{"compound": "SmCuP2", "space_group": "I4/mmm", "system": "(001) facet, terminated by a half layer of P, with Sm beneath", "method": "r²SCAN", "scalar surface stress ½ Tr f (positive if tensile) [N/m]": -0.1}
{"compound": "Tb2Ti2O5S2", "space_group": "I4/mmm", "system": "(001) surface, ending in S over Tb", "method": "r²SCAN", "remark": "4f levels left out", "scalar surface stress ½ Tr f (positive if tensile) [N/m]": 1.8}
{"compound": "NiTa3S6", "space_group": "P6_322", "system": "(10-10) facet, terminated by a half layer of Ta2S4, with NiTa2S4 beneath", "method": "r²SCAN", "scalar surface stress ½ Tr f (positive if tensile) [N/m]": 0.0}
{"compound": "Ba2GaSnAs", "space_group": "P21/m", "system": "(001) surface, ending in Ba over Sn", "method": "r²SCAN+rVV10", "scalar surface stress ½ Tr f (positive if tensile) [N/m]": 0.3}
{"compound": "Ni2VSn", "space_group": "C2/m", "system": "(31-1) facet, Ni2VSn-terminated, with Ni2VSn beneath", "method": "r²SCAN", "scalar surface stress ½ Tr f (positive if tensile) [N/m]": 2.8}
{"compound": "NdP", "space_group": "Fm-3m", "system": "(110) surface, ending in NdP over NdP", "method": "r²SCAN", "scalar surface stress ½ Tr f (positive if tensile) [N/m]": 1.0}
{"compound": "MnP-type ZrTe", "system": "(100) facet, Te-terminated, with Zr beneath", "method": "r²SCAN", "scalar surface stress ½ Tr f (positive if tensile) [N/m]": 0.2}
{"compound": "BaAuScTe3", "space_group": "P2_1/m", "system": "(001) facet, Te-terminated, with Te and Sc beneath", "method": "r²SCAN+rVV10", "scalar surface stress ½ Tr f (positive if tensile) [N/m]": 1.0}